(0 1 0) monoclinic KHO surface (space group P21/c, No. 14), 9.8 Å film by r2SCAN+rVV10 => calculated band gap 3.58 eV
alpha-tellurium dioxide, Re_Te, 1 in 8 by r2SCAN => net spin moment of the cell 3 μB
Mn2Fe2PdNi3 (space group P4/mmm) by PBEsol => formation energy 0.03 eV/atom
NpPd3 (space group Pm-3m), neutral Pd vacancy, 32-atom cell, Pd-rich by MACE-MPA-0 (machine-learned potential) => formation energy 1.74 eV
monoclinic CaNi5In (space group C2/m, No. 12), Ag_Ni (6-fold site), 1 in 30 by HSE06 => density of states within about 0.4 eV of the Fermi level 0.330 states/eV per atom, spin polarisation near the Fermi level -2.61 %, net spin moment of the cell 13.46 μB, largest spin moment on one atom 0.960 μB
rhombohedral TlInBr3 (space group R3, No. 146), Ga_Tl (site 1 of 2), 1 in 6 by LDA (remark: doubtful: it includes the strain energy of another functional's geometry) => substitution energy 0.62 eV
(1 0 0) tetragonal MgNiSi surface (space group P4/nmm, No. 129), 9.6 Å film by LDA => density of states within about 0.2 eV of the Fermi level 0.578 states/eV per atom
(1 1 0) tetragonal Mg2Zr2Ti surface (space group I4/mmm, No. 139), 6.4 Å film by r2SCAN+D3(BJ)-ATM => density of states within about 0.2 eV of the Fermi level 1.256 states/eV per atom
HfAuN, (010) film, about 10 Å thick (on the ordered crystal's own axes), with Cu for the outermost Au by PBEsol => work function 3.57 eV
Hf4ZrSe10 (space group C2/m), sheet, 2 layers by r2SCAN+D3(BJ)-ATM => ionization energy 5.85 eV
(1 0 0) tetragonal YScAs surface (space group P4/nmm, No. 129), 12.2 Å film by PBEsol => work function 3.40 eV
WCuAl (space group P3112) by EAM (force field) => lowest optical phonon at the zone centre (negative if imaginary) 43.59 cm⁻¹
orthorhombic bismuth indate (BiInO3) (space group Pnma, No. 62), Tl_In, 25% Tl by optB88-vdW => calculated widest gap near the Fermi level 1.889 eV, calculated gap between filled and empty levels 1.889 eV
Au4Ag4GaSn (space group C2) by PBEsol => density 13.51 g/cm³, mean distance to the nearest neighbour 2.793 Å, lattice constant b 5.116 Å, mean distance from Ga to its 12 nearest neighbours 2.892 Å, mean distance from Sn to its 12 nearest neighbours 2.926 Å
LaNiGe3 (space group I4mm), (100) surface, 8.7 Å film by PET-OMat-S (machine-learned potential) => surface energy 0.77 J/m2
Pd2AsTe (space group P-6m2), (11-20) surface, 4.0 Å film by r2SCAN+SOC => surface energy 0.39 J/m2
orthorhombic ScMo2Al3In (space group Fmm2, No. 42) by HSE06 => calculated band gap 0.00 eV
Cs4Cu2SbBi (space group Amm2), neutral Cs vacancy (16-fold site), 32-atom cell by r2SCAN => mean outward shift of the defect site's first shell of neighbours -0.050 Å, largest shift of a host atom 0.667 Å
1T-tantalum disulfide, vanadium incorporated on the tantalum sublattice, 1 in 9 by LDA (remark: doubtful: it includes the strain energy of another functional's geometry) => substitution energy 0.61 eV
(0 1 0) monoclinic CaPdGe surface (space group P21/c, No. 14), 8.6 Å film by LDA => work function 3.32 eV
tetragonal Sn3Te (space group P4/mmm, No. 123), I_Te, 1 in 8 by r2SCAN => lattice constant a 4.404 Å, lattice constant c 6.261 Å, mean distance from the doped site to its 6 nearest neighbours 3.230 Å, change in volume per atom 1.213 %
(0 1 0) orthorhombic PtSbSe surface (space group Pmn21, No. 31), 5.2 Å film by r2SCAN => surface energy 1.29 J/m2
Pt3Au2 (space group R-3m) by r2SCAN => lattice constant a 2.815 Å, lattice constant c 35.29 Å, density 20.14 g/cm³, mean distance to the nearest neighbour 2.810 Å, shortest distance between two atoms 2.803 Å
monoclinic Cs2NaLi3As2 (space group Pm, No. 6) by r2SCAN => lattice constant a 6.865 Å, lattice constant b 4.634 Å, lattice constant c 7.236 Å